1. an isolated pair of neutral Cl and Tc atoms, lowest electronic state found, relative to the separate atoms: scalar-relativistic CCSD(T) (remark: not checked against measurements) interaction energy (1.3 Å apart) 27.61 eV, interaction energy (1.4 Å apart) 17.06 eV, interaction energy (1.5 Å apart) 10.02 eV, interaction energy (1.6 Å apart) 4.823 eV, interaction energy (1.8 Å apart) -0.652 eV
2. Σ79 (10 7 3)[-111] symmetric tilt grain boundary in bcc W: r²SCAN (remark: this method missed its lab check) grain boundary energy 2.728 J/m², excess volume per area 0.32 Å
3. bare Cu(111), As atom (bonded to 3 H, and to Cu of the surface) of intact adsorbed AsH3, coverage 1.14 per nm²: r2SCAN on r2SCAN+rVV10 geometries Bader charge of As (ground state) 0.75 e, Bader charge of As (with the core hole, counting its charge) 0.49 e, adsorbate's gain of Bader electrons with the core hole (which overstates the charge transfer) 0.68
4. gaseous TaCl5(PH3), name: pentachloro(phosphine)tantalum: ωB97X-D3(BJ) Hirshfeld charge on the Ta atom 0.50 e, least positive Hirshfeld charge on one Cl atom -0.17 e, most positive Hirshfeld charge on one Cl atom -0.11 e, Hirshfeld charge on the phosphine ligand 0.26 e
5. MoO(NH)Cl adsorbed on Mo/N-terminated β-Mo2N(001): rev-vdW-DF2 net Bader charge on the adsorbate -1.06 e, work function change on adsorption (one adsorbate per 1.08 nm²) 0.04 eV, highest harmonic wavenumber of the adsorbate 3336 cm-1
6. amorphous Si3N4 film surface with NH2 and NH site densities of 4.3 and 4.3 nm⁻², respectively, HfI4 adsorbed on a full inhibitor layer of acetic acid (bound by AcOH + NH2* → C2H3O2* + NH3; 4.3 per nm²), less one molecule per cell,, 1.16 nm² of surface per supercell: transition-state theory on ωB97M-V//r2SCAN+rVV10 (remark: not checked against measurements; one patch of a glass that a learned potential made; the slab has a lower form; with estimated vibrations) Arrhenius activation energy of molecular desorption (250 °C) 2.28 eV, log10 of the rate constant of molecular desorption in s⁻¹ (150 °C) -8.5, log10 of the rate constant of molecular desorption in s⁻¹ (250 °C) -3.3, log10 of the rate constant of molecular desorption in s⁻¹ (350 °C) 0.2
7. interfacial Nb in the Mo(110)/N-TiN(111) coincidence interface (N-terminated TiN), one impurity atom per 0.98 nm², near-coincidence match of 14:13 surface cells, in-plane rotation 0.8°, misfit accommodated by straining TiN 0.2% and -2.7%: GGA-PBEsol (remark: the same calculation in r2SCAN missed its lab check; an idealized interface, with no sites tried inside the TiN; the fracture surfaces are metastable) Rice-Wang change in the work of separation per solute atom (negative if embrittling) (solute on the TiN fracture surface) -2.33 eV
8. gas-phase reaction Ni(dmamp)2 + HF → NiF(dmamp) + Hdmamp, dmamp: 1-dimethylamino-2-methyl-2-propoxo: r2SCAN-D4//PBE0-D3(BJ) (remark: not checked against measurements; the saddle lies below the separated products; a ground state's spin is unsure; the program warned about an electronic state; the reactants first form a complex; the products need a change of spin; the barrier from the reactants' complex may be much higher) activation enthalpy at 298 K (one step, from separated reactants) -27.1 kJ/mol
9. F interstitial in amorphous In-Ga-Zn-O (In:Ga:Zn = 1:1:2), site of a twofold-coordinated fluoride anion at charge -1, F–Zn and F–In distances of 2.05 and 2.12 Å respectively, Fermi energy at the conduction band edge, with respect to ½F2: HSE06 (relaxed in HSE06) (remark: a learned potential made the glass; not checked against measurements; one site in one model) formation energy (charge -1) -3.17 eV
10. bond scission in a free Co(SiCl3)(CO)2 molecule to form Co(CO)2 and SiCl3: PBE0-D3(BJ)//ωB97X-D3(BJ) (remark: not checked against measurements; the double hybrid and the other functionals disagree; a ground state's spin is unsure) bond dissociation energy at 0 K 2.16 eV
11. amorphous In-Ga-Zn oxide (In:Ga:Zn = 3:2:1), O atom (bonded to 2 In and 2 Ga; 3.17 Å from the defect) at an O vacancy holding two H (charge +2; as one H on metal and a hydroxyl; the missing O was bonded to 2 In and 1 Zn; nearest metals In at 1.9 Å, Zn at 2.3 Å, In at 2.6 Å, Ga at 2.9 Å and Ga at 3.3 Å): r²SCAN (remark: not checked against measurements; a learned potential made the glass; without the cell's charged background, about 0.2 eV higher per unit of positive charge; with the core hole its sign may differ) initial-state O 1s binding-energy shift (relative to its element's mean in the defect-free film) 0.55 eV, initial-state O 1s binding-energy shift (relative to the same atom without the defect) 0.20 eV
12. rutile TiO2 with 2 Al for Ti and 1 O vacancy in 8 formula units, lowest arrangement found, (110) film at 0% biaxial strain, space group Cm, the ideal rutile cell's axes a ≤ b: PBEsol on r2SCAN+rVV10 geometries (remark: not checked against measurements) mean Born effective charge of Al along a 3.45 e, mean Born effective charge of Al along b 3.45 e, mean Born effective charge of Al along c 3.51 e, mean Born effective charge of Ti along a 5.19 e, mean Born effective charge of Ti along b 5.19 e, mean Born effective charge of Ti along c 6.38 e